Relaxed structures from a DFT study of an adlayer of C2H5 on Al/Cu-terminated η2-CuAl(001) (axes b < c < a)

They can include metastable forms and reference structures, such as a clean host or a free molecule. Learned potentials proposed many of the starting structures, and made any amorphous part.

A slab (Al60C2Cu55H5), relaxed in rev-vdW-DF2 with the first 80 atoms held:
122
Lattice="11.861 0 0 -5.7262 10.3872 0 0 0 30" pbc="T T F"
Al 3.222 1.439 6
Cu 5.719 1.651 6.026
Al -0.295 3.516 6
Cu 2.202 3.728 6.026
Al 8.048 5.594 6
Cu -1.315 5.806 6.026
Al 4.531 7.671 6
Cu 7.028 7.883 6.026
Al 1.013 9.749 6
Cu 3.511 9.961 6.026
Al 8.217 1.863 6.053
Al 4.699 3.94 6.053
Al 1.182 6.018 6.053
Al -2.335 8.095 6.053
Al 6.008 10.173 6.053
Cu 1.074 1.818 7.314
Cu 9.417 3.895 7.314
Cu 5.9 5.973 7.314
Cu 2.382 8.05 7.314
Cu -1.135 10.128 7.314
Cu 10.333 1.429 7.399
Cu 6.815 3.507 7.399
Cu 3.298 5.584 7.399
Cu -0.219 7.662 7.399
Cu -3.737 9.739 7.399
Al 5.745 1.694 8.638
Al 2.228 3.772 8.638
Al -1.29 5.849 8.638
Al 7.054 7.926 8.638
Al 3.536 10.004 8.638
Al 2.954 0.985 8.86
Al -0.563 3.063 8.86
Al 7.78 5.14 8.86
Al 4.263 7.217 8.86
Al 0.745 9.295 8.86
Al 0.163 0.276 9.083
Al 8.507 2.353 9.083
Al 4.989 4.431 9.083
Al 1.472 6.508 9.083
Al -2.046 8.586 9.083
Cu 7.436 0.541 10.321
Cu 3.919 2.618 10.321
Cu 0.401 4.696 10.321
Cu -3.116 6.773 10.321
Cu 5.227 8.851 10.321
Cu 4.834 0.152 10.406
Cu 1.317 2.229 10.406
Cu -2.201 4.307 10.406
Cu 6.143 6.384 10.406
Cu 2.625 8.462 10.406
Al 9.552 0.107 11.668
Cu 0.189 0.319 11.694
Al 2.686 0.531 11.72
Al 6.035 2.185 11.668
Cu 8.532 2.397 11.694
Al -0.832 2.608 11.72
Al 2.517 4.262 11.668
Cu 5.015 4.474 11.694
Al 7.512 4.686 11.72
Al -1 6.34 11.668
Cu 1.497 6.551 11.694
Al 3.995 6.763 11.72
Al -4.518 8.417 11.668
Cu -2.02 8.629 11.694
Al 0.477 8.841 11.72
Cu 7.404 0.486 12.982
Cu 3.886 2.564 12.982
Cu 0.369 4.641 12.982
Cu -3.148 6.718 12.982
Cu 5.195 8.796 12.982
Cu 4.802 0.097 13.067
Cu 1.284 2.175 13.067
Cu -2.233 4.252 13.067
Cu 6.111 6.33 13.067
Cu 2.593 8.407 13.067
Al 0.214 0.362 14.305
Al 8.557 2.44 14.305
Al 5.04 4.517 14.305
Al 1.523 6.595 14.305
Al -1.995 8.672 14.305
Al 5.782 1.765 14.533
Al -1.245 5.915 14.533
Al 7.095 7.993 14.535
Al 3.576 10.073 14.534
Al 2.234 3.785 14.618
Al 3.008 1.005 14.731
Al -0.574 3.12 14.731
Al 7.809 5.194 14.754
Al 4.296 7.274 14.752
Al 0.78 9.346 14.756
Cu 3.227 5.459 16.042
Cu 10.259 1.292 16.071
Cu 6.739 3.376 16.069
Cu -0.298 7.532 16.068
Cu -3.821 9.608 16.07
Cu 7.694 0.99 16.18
Cu 4.159 3.076 16.167
Cu 0.687 5.129 16.174
Cu -2.849 7.214 16.178
Cu 5.499 9.308 16.193
Al 0.633 1.071 17.109
Al 8.945 3.082 17.111
Al 5.411 5.148 17.126
Al 1.902 7.232 17.11
Al -1.62 9.322 17.11
Cu 3.056 1.164 17.213
Cu -0.454 3.239 17.215
Al 5.51 1.343 17.317
Cu 7.884 5.302 17.26
Al -1.486 5.473 17.318
Cu 4.361 7.384 17.256
Al 6.832 7.543 17.308
Cu 0.837 9.466 17.262
Al 3.311 9.629 17.308
Al 2.082 3.523 17.66
H 4.509 4.721 19.477
C 2.409 4.107 19.552
H 2.008 5.133 19.647
H 4.271 3.031 19.971
C 3.846 4.045 20.058
H 1.759 3.466 20.175
H 3.943 4.361 21.11

A slab (Al60C2Cu55H5), relaxed in rev-vdW-DF2 with the first 80 atoms held:
122
Lattice="11.861 0 0 -5.7262 10.3872 0 0 0 30" pbc="T T F"
Al 3.222 1.439 6
Cu 5.719 1.651 6.026
Al -0.295 3.516 6
Cu 2.202 3.728 6.026
Al 8.048 5.594 6
Cu -1.315 5.806 6.026
Al 4.531 7.671 6
Cu 7.028 7.883 6.026
Al 1.013 9.749 6
Cu 3.511 9.961 6.026
Al 8.217 1.863 6.053
Al 4.699 3.94 6.053
Al 1.182 6.018 6.053
Al -2.335 8.095 6.053
Al 6.008 10.173 6.053
Cu 1.074 1.818 7.314
Cu 9.417 3.895 7.314
Cu 5.9 5.973 7.314
Cu 2.382 8.05 7.314
Cu -1.135 10.128 7.314
Cu 10.333 1.429 7.399
Cu 6.815 3.507 7.399
Cu 3.298 5.584 7.399
Cu -0.219 7.662 7.399
Cu -3.737 9.739 7.399
Al 5.745 1.694 8.638
Al 2.228 3.772 8.638
Al -1.29 5.849 8.638
Al 7.054 7.926 8.638
Al 3.536 10.004 8.638
Al 2.954 0.985 8.86
Al -0.563 3.063 8.86
Al 7.78 5.14 8.86
Al 4.263 7.217 8.86
Al 0.745 9.295 8.86
Al 0.163 0.276 9.083
Al 8.507 2.353 9.083
Al 4.989 4.431 9.083
Al 1.472 6.508 9.083
Al -2.046 8.586 9.083
Cu 7.436 0.541 10.321
Cu 3.919 2.618 10.321
Cu 0.401 4.696 10.321
Cu -3.116 6.773 10.321
Cu 5.227 8.851 10.321
Cu 4.834 0.152 10.406
Cu 1.317 2.229 10.406
Cu -2.201 4.307 10.406
Cu 6.143 6.384 10.406
Cu 2.625 8.462 10.406
Al 9.552 0.107 11.668
Cu 0.189 0.319 11.694
Al 2.686 0.531 11.72
Al 6.035 2.185 11.668
Cu 8.532 2.397 11.694
Al -0.832 2.608 11.72
Al 2.517 4.262 11.668
Cu 5.015 4.474 11.694
Al 7.512 4.686 11.72
Al -1 6.34 11.668
Cu 1.497 6.551 11.694
Al 3.995 6.763 11.72
Al -4.518 8.417 11.668
Cu -2.02 8.629 11.694
Al 0.477 8.841 11.72
Cu 7.404 0.486 12.982
Cu 3.886 2.564 12.982
Cu 0.369 4.641 12.982
Cu -3.148 6.718 12.982
Cu 5.195 8.796 12.982
Cu 4.802 0.097 13.067
Cu 1.284 2.175 13.067
Cu -2.233 4.252 13.067
Cu 6.111 6.33 13.067
Cu 2.593 8.407 13.067
Al 0.214 0.362 14.305
Al 8.557 2.44 14.305
Al 5.04 4.517 14.305
Al 1.523 6.595 14.305
Al -1.995 8.672 14.305
Al 2.272 3.839 14.533
Al -1.248 5.917 14.534
Al 7.092 7.995 14.535
Al 3.572 10.075 14.533
Al 5.754 1.707 14.618
Al 2.945 1.042 14.731
Al 0.801 9.313 14.731
Al -0.535 3.118 14.756
Al 7.814 5.197 14.751
Al 4.296 7.269 14.754
Cu 6.74 3.383 16.042
Cu 10.257 1.298 16.068
Cu 3.221 5.454 16.069
Cu -0.304 7.531 16.071
Cu -3.811 9.602 16.07
Cu 7.677 1 16.174
Cu 4.203 3.05 16.167
Cu 0.67 5.138 16.18
Cu -2.846 7.232 16.193
Cu 5.484 9.298 16.178
Al 0.602 1.005 17.11
Al 8.933 3.079 17.11
Al 5.413 5.147 17.126
Al 1.898 7.244 17.111
Al -1.577 9.382 17.109
Cu 3.061 1.161 17.213
Cu 0.846 9.476 17.215
Cu -0.458 3.226 17.262
Al 2.034 3.397 17.317
Cu 7.879 5.306 17.256
Al -1.509 5.471 17.308
Cu 4.354 7.387 17.26
Al 6.825 7.547 17.308
Al 3.302 9.651 17.318
Al 5.597 1.447 17.66
H 5.518 4.157 19.477
C 5.944 2.011 19.553
H 7.038 2.132 19.66
H 4.123 3.163 19.949
C 5.216 3.255 20.051
H 5.672 1.138 20.174
H 5.436 3.486 21.107

A slab (Al60C2Cu55H5), relaxed in rev-vdW-DF2 with the first 80 atoms held:
122
Lattice="11.861 0 0 -5.7262 10.3872 0 0 0 30" pbc="T T F"
Al 3.222 1.439 6
Cu 5.719 1.651 6.026
Al -0.295 3.516 6
Cu 2.202 3.728 6.026
Al 8.048 5.594 6
Cu -1.315 5.806 6.026
Al 4.531 7.671 6
Cu 7.028 7.883 6.026
Al 1.013 9.749 6
Cu 3.511 9.961 6.026
Al 8.217 1.863 6.053
Al 4.699 3.94 6.053
Al 1.182 6.018 6.053
Al -2.335 8.095 6.053
Al 6.008 10.173 6.053
Cu 1.074 1.818 7.314
Cu 9.417 3.895 7.314
Cu 5.9 5.973 7.314
Cu 2.382 8.05 7.314
Cu -1.135 10.128 7.314
Cu 10.333 1.429 7.399
Cu 6.815 3.507 7.399
Cu 3.298 5.584 7.399
Cu -0.219 7.662 7.399
Cu -3.737 9.739 7.399
Al 5.745 1.694 8.638
Al 2.228 3.772 8.638
Al -1.29 5.849 8.638
Al 7.054 7.926 8.638
Al 3.536 10.004 8.638
Al 2.954 0.985 8.86
Al -0.563 3.063 8.86
Al 7.78 5.14 8.86
Al 4.263 7.217 8.86
Al 0.745 9.295 8.86
Al 0.163 0.276 9.083
Al 8.507 2.353 9.083
Al 4.989 4.431 9.083
Al 1.472 6.508 9.083
Al -2.046 8.586 9.083
Cu 7.436 0.541 10.321
Cu 3.919 2.618 10.321
Cu 0.401 4.696 10.321
Cu -3.116 6.773 10.321
Cu 5.227 8.851 10.321
Cu 4.834 0.152 10.406
Cu 1.317 2.229 10.406
Cu -2.201 4.307 10.406
Cu 6.143 6.384 10.406
Cu 2.625 8.462 10.406
Al 9.552 0.107 11.668
Cu 0.189 0.319 11.694
Al 2.686 0.531 11.72
Al 6.035 2.185 11.668
Cu 8.532 2.397 11.694
Al -0.832 2.608 11.72
Al 2.517 4.262 11.668
Cu 5.015 4.474 11.694
Al 7.512 4.686 11.72
Al -1 6.34 11.668
Cu 1.497 6.551 11.694
Al 3.995 6.763 11.72
Al -4.518 8.417 11.668
Cu -2.02 8.629 11.694
Al 0.477 8.841 11.72
Cu 7.404 0.486 12.982
Cu 3.886 2.564 12.982
Cu 0.369 4.641 12.982
Cu -3.148 6.718 12.982
Cu 5.195 8.796 12.982
Cu 4.802 0.097 13.067
Cu 1.284 2.175 13.067
Cu -2.233 4.252 13.067
Cu 6.111 6.33 13.067
Cu 2.593 8.407 13.067
Al 0.214 0.362 14.305
Al 8.557 2.44 14.305
Al 5.04 4.517 14.305
Al 1.523 6.595 14.305
Al -1.995 8.672 14.305
Al 5.787 1.762 14.534
Al 2.267 3.841 14.534
Al -1.253 5.919 14.534
Al 3.58 10.07 14.534
Al 7.062 7.941 14.617
Al 7.835 5.159 14.73
Al 4.253 7.274 14.73
Al 2.988 1.043 14.754
Al -0.528 3.113 14.755
Al 0.773 9.35 14.755
Cu -3.81 9.615 16.042
Cu 10.255 1.3 16.068
Cu 6.731 3.376 16.071
Cu 3.224 5.447 16.071
Cu -0.295 7.531 16.068
Cu 7.705 0.982 16.179
Cu 4.189 3.077 16.194
Cu 0.658 5.144 16.179
Cu -2.873 7.231 16.17
Cu 5.511 9.285 16.17
Al 0.592 0.999 17.113
Al 8.932 3.09 17.11
Al 5.458 5.225 17.112
Al 1.911 7.237 17.11
Al -1.619 9.31 17.112
Cu 7.882 5.319 17.212
Cu 4.37 7.393 17.213
Cu 3.052 1.151 17.261
Al 5.526 1.315 17.309
Cu -0.472 3.234 17.262
Al 2.002 3.397 17.308
Al -1.525 5.498 17.321
Cu 0.851 9.458 17.262
Al 3.342 9.629 17.321
Al 6.91 7.684 17.65
C 7.23 8.218 19.553
H -3.541 8.345 19.689
H 6.778 9.215 19.706
H 7.127 6.214 20.427
H 5.584 7.085 20.445
C 6.673 7.21 20.562
H 6.858 7.517 21.605

A slab (Al60C2Cu55H5), relaxed in rev-vdW-DF2 with the first 80 atoms held:
122
Lattice="11.861 0 0 -5.7262 10.3872 0 0 0 30" pbc="T T F"
Al 3.222 1.439 6
Cu 5.719 1.651 6.026
Al -0.295 3.516 6
Cu 2.202 3.728 6.026
Al 8.048 5.594 6
Cu -1.315 5.806 6.026
Al 4.531 7.671 6
Cu 7.028 7.883 6.026
Al 1.013 9.749 6
Cu 3.511 9.961 6.026
Al 8.217 1.863 6.053
Al 4.699 3.94 6.053
Al 1.182 6.018 6.053
Al -2.335 8.095 6.053
Al 6.008 10.173 6.053
Cu 1.074 1.818 7.314
Cu 9.417 3.895 7.314
Cu 5.9 5.973 7.314
Cu 2.382 8.05 7.314
Cu -1.135 10.128 7.314
Cu 10.333 1.429 7.399
Cu 6.815 3.507 7.399
Cu 3.298 5.584 7.399
Cu -0.219 7.662 7.399
Cu -3.737 9.739 7.399
Al 5.745 1.694 8.638
Al 2.228 3.772 8.638
Al -1.29 5.849 8.638
Al 7.054 7.926 8.638
Al 3.536 10.004 8.638
Al 2.954 0.985 8.86
Al -0.563 3.063 8.86
Al 7.78 5.14 8.86
Al 4.263 7.217 8.86
Al 0.745 9.295 8.86
Al 0.163 0.276 9.083
Al 8.507 2.353 9.083
Al 4.989 4.431 9.083
Al 1.472 6.508 9.083
Al -2.046 8.586 9.083
Cu 7.436 0.541 10.321
Cu 3.919 2.618 10.321
Cu 0.401 4.696 10.321
Cu -3.116 6.773 10.321
Cu 5.227 8.851 10.321
Cu 4.834 0.152 10.406
Cu 1.317 2.229 10.406
Cu -2.201 4.307 10.406
Cu 6.143 6.384 10.406
Cu 2.625 8.462 10.406
Al 9.552 0.107 11.668
Cu 0.189 0.319 11.694
Al 2.686 0.531 11.72
Al 6.035 2.185 11.668
Cu 8.532 2.397 11.694
Al -0.832 2.608 11.72
Al 2.517 4.262 11.668
Cu 5.015 4.474 11.694
Al 7.512 4.686 11.72
Al -1 6.34 11.668
Cu 1.497 6.551 11.694
Al 3.995 6.763 11.72
Al -4.518 8.417 11.668
Cu -2.02 8.629 11.694
Al 0.477 8.841 11.72
Cu 7.404 0.486 12.982
Cu 3.886 2.564 12.982
Cu 0.369 4.641 12.982
Cu -3.148 6.718 12.982
Cu 5.195 8.796 12.982
Cu 4.802 0.097 13.067
Cu 1.284 2.175 13.067
Cu -2.233 4.252 13.067
Cu 6.111 6.33 13.067
Cu 2.593 8.407 13.067
Al 0.214 0.362 14.305
Al 8.557 2.44 14.305
Al 5.04 4.517 14.305
Al 1.523 6.595 14.305
Al -1.995 8.672 14.305
Al 5.784 1.763 14.534
Al 2.264 3.842 14.534
Al 7.097 7.992 14.534
Al 3.578 10.072 14.534
Al -1.282 5.863 14.617
Al -0.509 3.081 14.731
Al 7.77 5.197 14.73
Al 2.989 1.036 14.755
Al 4.29 7.272 14.755
Al 0.78 9.353 14.754
Cu -0.293 7.538 16.042
Cu 10.248 1.298 16.07
Cu 6.741 3.369 16.07
Cu 3.222 5.454 16.068
Cu -3.815 9.61 16.068
Cu 7.706 0.999 16.194
Cu 4.175 3.067 16.179
Cu 0.644 5.154 16.171
Cu -2.833 7.207 16.17
Cu 5.496 9.292 16.179
Al 0.588 1.013 17.11
Al 8.975 3.148 17.112
Al 5.427 5.16 17.11
Al 1.897 7.233 17.114
Al -1.617 9.31 17.111
Cu -0.462 3.242 17.213
Cu 7.887 5.316 17.211
Cu 3.045 1.157 17.262
Al 5.519 1.32 17.309
Al 1.992 3.421 17.321
Cu 4.368 7.381 17.262
Al 6.859 7.552 17.321
Cu 0.843 9.461 17.261
Al 3.317 9.625 17.308
Al -1.434 5.607 17.65
C -1.13 6.147 19.554
H -0.038 6.202 19.72
H -1.518 7.174 19.679
H 8.986 5.144 20.412
H -1.396 4.169 20.453
C -1.783 5.196 20.56
H -1.608 5.506 21.604

A slab (Al60C2Cu55H5), relaxed in rev-vdW-DF2 with the first 80 atoms held:
122
Lattice="11.861 0 0 -5.7262 10.3872 0 0 0 30" pbc="T T F"
Al 3.222 1.439 6
Cu 5.719 1.651 6.026
Al -0.295 3.516 6
Cu 2.202 3.728 6.026
Al 8.048 5.594 6
Cu -1.315 5.806 6.026
Al 4.531 7.671 6
Cu 7.028 7.883 6.026
Al 1.013 9.749 6
Cu 3.511 9.961 6.026
Al 8.217 1.863 6.053
Al 4.699 3.94 6.053
Al 1.182 6.018 6.053
Al -2.335 8.095 6.053
Al 6.008 10.173 6.053
Cu 1.074 1.818 7.314
Cu 9.417 3.895 7.314
Cu 5.9 5.973 7.314
Cu 2.382 8.05 7.314
Cu -1.135 10.128 7.314
Cu 10.333 1.429 7.399
Cu 6.815 3.507 7.399
Cu 3.298 5.584 7.399
Cu -0.219 7.662 7.399
Cu -3.737 9.739 7.399
Al 5.745 1.694 8.638
Al 2.228 3.772 8.638
Al -1.29 5.849 8.638
Al 7.054 7.926 8.638
Al 3.536 10.004 8.638
Al 2.954 0.985 8.86
Al -0.563 3.063 8.86
Al 7.78 5.14 8.86
Al 4.263 7.217 8.86
Al 0.745 9.295 8.86
Al 0.163 0.276 9.083
Al 8.507 2.353 9.083
Al 4.989 4.431 9.083
Al 1.472 6.508 9.083
Al -2.046 8.586 9.083
Cu 7.436 0.541 10.321
Cu 3.919 2.618 10.321
Cu 0.401 4.696 10.321
Cu -3.116 6.773 10.321
Cu 5.227 8.851 10.321
Cu 4.834 0.152 10.406
Cu 1.317 2.229 10.406
Cu -2.201 4.307 10.406
Cu 6.143 6.384 10.406
Cu 2.625 8.462 10.406
Al 9.552 0.107 11.668
Cu 0.189 0.319 11.694
Al 2.686 0.531 11.72
Al 6.035 2.185 11.668
Cu 8.532 2.397 11.694
Al -0.832 2.608 11.72
Al 2.517 4.262 11.668
Cu 5.015 4.474 11.694
Al 7.512 4.686 11.72
Al -1 6.34 11.668
Cu 1.497 6.551 11.694
Al 3.995 6.763 11.72
Al -4.518 8.417 11.668
Cu -2.02 8.629 11.694
Al 0.477 8.841 11.72
Cu 7.404 0.486 12.982
Cu 3.886 2.564 12.982
Cu 0.369 4.641 12.982
Cu -3.148 6.718 12.982
Cu 5.195 8.796 12.982
Cu 4.802 0.097 13.067
Cu 1.284 2.175 13.067
Cu -2.233 4.252 13.067
Cu 6.111 6.33 13.067
Cu 2.593 8.407 13.067
Al 0.214 0.362 14.305
Al 8.557 2.44 14.305
Al 5.04 4.517 14.305
Al 1.523 6.595 14.305
Al -1.995 8.672 14.305
Al 5.786 1.761 14.535
Al 2.267 3.841 14.534
Al -1.253 5.92 14.533
Al 3.581 10.07 14.533
Al 7.06 7.94 14.618
Al 7.834 5.159 14.731
Al 4.252 7.275 14.731
Al 2.988 1.042 14.752
Al -0.529 3.114 14.756
Al 0.774 9.349 14.754
Cu -3.808 9.614 16.042
Cu 10.255 1.299 16.068
Cu 6.731 3.375 16.07
Cu 3.224 5.447 16.071
Cu -0.296 7.531 16.069
Cu 7.704 0.982 16.178
Cu 4.19 3.076 16.193
Cu 0.659 5.144 16.18
Cu -2.876 7.23 16.167
Cu 5.513 9.283 16.174
Al 0.593 0.999 17.11
Al 8.933 3.09 17.11
Al 5.459 5.226 17.109
Al 1.91 7.237 17.111
Al -1.624 9.303 17.126
Cu 7.882 5.319 17.213
Cu 4.372 7.393 17.214
Cu 3.052 1.151 17.256
Al 5.523 1.311 17.308
Cu -0.471 3.233 17.262
Al 2.002 3.396 17.308
Al -1.525 5.498 17.317
Cu 0.849 9.457 17.261
Al 3.341 9.628 17.318
Al 6.909 7.678 17.66
H -2.536 8.899 19.48
C 7.234 8.256 19.553
H -5.04 9.276 19.655
H -2.751 7.2 19.957
C -3.188 8.207 20.055
H 6.593 7.604 20.174
H -3.092 8.514 21.11

A slab (Al60C6Cu55H15), relaxed in rev-vdW-DF2 with the first 80 atoms held:
136
Lattice="11.861 0 0 -5.7262 10.3872 0 0 0 30" pbc="T T F"
Al 3.222 1.439 6
Cu 5.719 1.651 6.026
Al -0.295 3.516 6
Cu 2.202 3.728 6.026
Al 8.048 5.594 6
Cu -1.315 5.806 6.026
Al 4.531 7.671 6
Cu 7.028 7.883 6.026
Al 1.013 9.749 6
Cu 3.511 9.961 6.026
Al 8.217 1.863 6.053
Al 4.699 3.94 6.053
Al 1.182 6.018 6.053
Al -2.335 8.095 6.053
Al 6.008 10.173 6.053
Cu 1.074 1.818 7.314
Cu 9.417 3.895 7.314
Cu 5.9 5.973 7.314
Cu 2.382 8.05 7.314
Cu -1.135 10.128 7.314
Cu 10.333 1.429 7.399
Cu 6.815 3.507 7.399
Cu 3.298 5.584 7.399
Cu -0.219 7.662 7.399
Cu -3.737 9.739 7.399
Al 5.745 1.694 8.638
Al 2.228 3.772 8.638
Al -1.29 5.849 8.638
Al 7.054 7.926 8.638
Al 3.536 10.004 8.638
Al 2.954 0.985 8.86
Al -0.563 3.063 8.86
Al 7.78 5.14 8.86
Al 4.263 7.217 8.86
Al 0.745 9.295 8.86
Al 0.163 0.276 9.083
Al 8.507 2.353 9.083
Al 4.989 4.431 9.083
Al 1.472 6.508 9.083
Al -2.046 8.586 9.083
Cu 7.436 0.541 10.321
Cu 3.919 2.618 10.321
Cu 0.401 4.696 10.321
Cu -3.116 6.773 10.321
Cu 5.227 8.851 10.321
Cu 4.834 0.152 10.406
Cu 1.317 2.229 10.406
Cu -2.201 4.307 10.406
Cu 6.143 6.384 10.406
Cu 2.625 8.462 10.406
Al 9.552 0.107 11.668
Cu 0.189 0.319 11.694
Al 2.686 0.531 11.72
Al 6.035 2.185 11.668
Cu 8.532 2.397 11.694
Al -0.832 2.608 11.72
Al 2.517 4.262 11.668
Cu 5.015 4.474 11.694
Al 7.512 4.686 11.72
Al -1 6.34 11.668
Cu 1.497 6.551 11.694
Al 3.995 6.763 11.72
Al -4.518 8.417 11.668
Cu -2.02 8.629 11.694
Al 0.477 8.841 11.72
Cu 7.404 0.486 12.982
Cu 3.886 2.564 12.982
Cu 0.369 4.641 12.982
Cu -3.148 6.718 12.982
Cu 5.195 8.796 12.982
Cu 4.802 0.097 13.067
Cu 1.284 2.175 13.067
Cu -2.233 4.252 13.067
Cu 6.111 6.33 13.067
Cu 2.593 8.407 13.067
Al 0.214 0.362 14.305
Al 8.557 2.44 14.305
Al 5.04 4.517 14.305
Al 1.523 6.595 14.305
Al -1.995 8.672 14.305
Al 5.785 1.767 14.534
Al 3.583 10.076 14.533
Al 2.227 3.788 14.625
Al -1.286 5.864 14.628
Al 7.072 7.937 14.627
Al 3.012 1.006 14.721
Al -0.553 3.082 14.689
Al 7.792 5.158 14.688
Al 4.257 7.281 14.719
Al 0.779 9.349 14.74
Cu 3.236 5.46 16.029
Cu -0.29 7.546 16.037
Cu -3.819 9.626 16.047
Cu 10.257 1.305 16.058
Cu 6.742 3.378 16.06
Cu 7.712 1.009 16.187
Cu 4.17 3.095 16.175
Cu 0.667 5.162 16.17
Cu -2.837 7.241 16.189
Cu 5.526 9.301 16.184
Al 0.626 1.087 17.097
Al 8.993 3.178 17.076
Al 5.47 5.229 17.084
Cu 7.9 5.345 17.146
Al 1.907 7.234 17.088
Al -1.623 9.317 17.103
Cu 3.056 1.179 17.201
Cu -0.449 3.272 17.152
Cu 4.372 7.398 17.195
Cu 0.854 9.474 17.235
Al 5.514 1.345 17.309
Al 3.344 9.641 17.31
Al 2.073 3.566 17.651
Al -1.405 5.645 17.673
Al 6.94 7.688 17.666
H -1.798 8.226 19.546
C 2.409 4.097 19.551
C -1.229 6.108 19.616
C 7.022 8.133 19.619
H -5.538 10.208 19.587
H 3.502 4.16 19.702
H 2.018 5.123 19.685
H -0.05 7.954 19.681
H -3.772 10.045 19.684
H -0.414 5.487 20.029
C -1.031 7.57 20.008
H 6.088 7.7 20.025
C -4.722 9.599 20.025
H -2.163 5.718 20.066
H -4.016 7.542 20.059
H 0.687 3.055 20.421
H 2.192 2.123 20.471
C 1.778 3.14 20.567
H -1.104 7.734 21.097
H -4.778 9.745 21.117
H 1.944 3.464 21.608

A slab (Al60C6Cu55H15), relaxed in rev-vdW-DF2 with the first 80 atoms held:
136
Lattice="11.861 0 0 -5.7262 10.3872 0 0 0 30" pbc="T T F"
Al 3.222 1.439 6
Cu 5.719 1.651 6.026
Al -0.295 3.516 6
Cu 2.202 3.728 6.026
Al 8.048 5.594 6
Cu -1.315 5.806 6.026
Al 4.531 7.671 6
Cu 7.028 7.883 6.026
Al 1.013 9.749 6
Cu 3.511 9.961 6.026
Al 8.217 1.863 6.053
Al 4.699 3.94 6.053
Al 1.182 6.018 6.053
Al -2.335 8.095 6.053
Al 6.008 10.173 6.053
Cu 1.074 1.818 7.314
Cu 9.417 3.895 7.314
Cu 5.9 5.973 7.314
Cu 2.382 8.05 7.314
Cu -1.135 10.128 7.314
Cu 10.333 1.429 7.399
Cu 6.815 3.507 7.399
Cu 3.298 5.584 7.399
Cu -0.219 7.662 7.399
Cu -3.737 9.739 7.399
Al 5.745 1.694 8.638
Al 2.228 3.772 8.638
Al -1.29 5.849 8.638
Al 7.054 7.926 8.638
Al 3.536 10.004 8.638
Al 2.954 0.985 8.86
Al -0.563 3.063 8.86
Al 7.78 5.14 8.86
Al 4.263 7.217 8.86
Al 0.745 9.295 8.86
Al 0.163 0.276 9.083
Al 8.507 2.353 9.083
Al 4.989 4.431 9.083
Al 1.472 6.508 9.083
Al -2.046 8.586 9.083
Cu 7.436 0.541 10.321
Cu 3.919 2.618 10.321
Cu 0.401 4.696 10.321
Cu -3.116 6.773 10.321
Cu 5.227 8.851 10.321
Cu 4.834 0.152 10.406
Cu 1.317 2.229 10.406
Cu -2.201 4.307 10.406
Cu 6.143 6.384 10.406
Cu 2.625 8.462 10.406
Al 9.552 0.107 11.668
Cu 0.189 0.319 11.694
Al 2.686 0.531 11.72
Al 6.035 2.185 11.668
Cu 8.532 2.397 11.694
Al -0.832 2.608 11.72
Al 2.517 4.262 11.668
Cu 5.015 4.474 11.694
Al 7.512 4.686 11.72
Al -1 6.34 11.668
Cu 1.497 6.551 11.694
Al 3.995 6.763 11.72
Al -4.518 8.417 11.668
Cu -2.02 8.629 11.694
Al 0.477 8.841 11.72
Cu 7.404 0.486 12.982
Cu 3.886 2.564 12.982
Cu 0.369 4.641 12.982
Cu -3.148 6.718 12.982
Cu 5.195 8.796 12.982
Cu 4.802 0.097 13.067
Cu 1.284 2.175 13.067
Cu -2.233 4.252 13.067
Cu 6.111 6.33 13.067
Cu 2.593 8.407 13.067
Al 0.214 0.362 14.305
Al 8.557 2.44 14.305
Al 5.04 4.517 14.305
Al 1.523 6.595 14.305
Al -1.995 8.672 14.305
Al 5.788 1.771 14.531
Al 3.582 10.077 14.533
Al 2.227 3.788 14.627
Al -1.282 5.861 14.627
Al 7.068 7.936 14.624
Al 3.014 1.009 14.723
Al -0.553 3.08 14.69
Al 7.791 5.157 14.688
Al 4.254 7.281 14.721
Al 0.778 9.354 14.748
Cu 3.239 5.458 16.035
Cu -0.289 7.545 16.036
Cu -3.816 9.625 16.034
Cu 10.255 1.303 16.063
Cu 6.741 3.378 16.061
Cu 7.71 1.004 16.19
Cu 4.166 3.092 16.173
Cu 0.672 5.158 16.169
Cu -2.841 7.232 16.166
Cu 5.522 9.299 16.174
Al 0.629 1.083 17.091
Al 8.991 3.175 17.084
Al 5.468 5.221 17.104
Cu 7.902 5.341 17.149
Al 1.91 7.233 17.093
Al -1.623 9.316 17.099
Cu 3.054 1.174 17.206
Cu -0.445 3.268 17.152
Cu 4.38 7.396 17.201
Cu 0.849 9.47 17.25
Al 5.515 1.347 17.307
Al 3.344 9.636 17.311
Al 2.073 3.561 17.667
Al -1.414 5.647 17.661
Al 6.946 7.69 17.653
H 4.564 4.63 19.468
C 2.439 4.106 19.562
C -1.104 6.127 19.578
C 7.191 8.244 19.56
H 2.083 5.147 19.671
H -0.034 6.376 19.7
H -3.591 8.411 19.734
H 6.699 9.225 19.692
H -1.663 7.054 19.799
H 4.26 2.952 19.961
C 3.879 3.983 20.053
H 1.77 3.488 20.189
H -0.945 4.083 20.349
H -2.579 4.76 20.447
H 7.108 6.234 20.429
H 5.549 7.076 20.418
C -1.509 5.01 20.545
C 6.634 7.222 20.556
H 3.997 4.291 21.106
H -1.333 5.284 21.599
H 6.793 7.529 21.603
